Simulation summary

TiNiZnIn (F-43m) / r²SCAN / mean density of states in a window of roughly ±0.4 eV centred on E_F 0.490 states/eV per atom
Ba3Pt7Cu2 (R-3m), neutral Cu-site vacancy (V_Cu), 36-atom cell / r2SCAN+SOC / mean density of states in a window of roughly ±0.4 eV centred on E_F 0.433 states/eV per atom